Computed values

adlayer of dmap on Al-terminated NiAl(100), 1.0 nm² cell, dmap: 1-dimethylamino-2-propoxide
functional: rev-vdW-DF2
electron work function at a surface coverage of 1.0 nm⁻²: 2.85 eV
layer-averaged Bader charge of the adsorbates at a surface density of 1.0 nm⁻²: -1.10 e
electron work function at a surface coverage of 2.0 nm⁻²: 2.06 eV
layer-averaged Bader charge of the adsorbates at a surface density of 2.0 nm⁻²: -1.14 e
electron work function at a surface coverage of 3.0 nm⁻²: 2.33 eV
layer-averaged Bader charge of the adsorbates at a surface density of 3.0 nm⁻²: -1.01 e

amorphous InGaZnO4 (cooled at 3 K/ps), O atom (neighbours Ga at 1.83 Å (which has 4 O), Zn at 2.01 Å (4 O), Zn at 2.05 Å (5 O), Zn at 2.30 Å (5 O)), defect-free, quenched sample 8, 1 eV broadening, energy scale calibrated to ZnO's measured peak
functional: r2SCAN with a full core hole
remark: such values missed their lab check; a learned potential made the glass
O K-edge absorption onset at a cross section of 0.25 Mb: 532.19 eV
O K-edge absorption centroid position in the 528–548 eV window: 538.51 eV
O K-edge XAS peak position (1st of 4 peaks): 534.1 eV
photon energy of O K-edge absorption peak 2 of 4: 536.3 eV
position of the 3rd of 4 oxygen K-edge X-ray absorption peaks: 539.8 eV
O K-edge XANES peak energy (peak 4 of 4): 542.0 eV

diamond(111), with one H on each top C atom, after adsorbing 1.1 HCl per nm², in-plane supercell area: 0.88 nm2
functional: rev-vdW-DF2//r2SCAN+rVV10
remark: a rebuilt layer, which a real surface needn't reach; r2SCAN+rVV10 missed its lab check on level shifts
surface-modification-induced change in vacuum level relative to the electrostatic potential at the slab center: 0.33 eV

wurtzite zinc(II) oxide, substitutional Na on the Zn site complexed with substitutional N on the O site, charge +2, spin 1, about C1 symmetry, nucleus: O with 4 Zn at 1.93 to 1.98 Å, 2.99 Å from the atom with the most spin
functional: HSE
isotropic hyperfine parameter a for ¹⁷O: -3.05 MHz
¹⁷O anisotropic HFCC A_aniso (A∥ = A_iso + 2A_aniso): -1.40 MHz
oxygen-17 quadrupole coupling constant (QCC): -0.62 MHz
asymmetry of the EFG tensor: 0.27
site spin magnetisation (Voronoi-cell integration): 0.014 electrons
s contribution to the site's PAW-sphere spin magnetisation: 0.001 electrons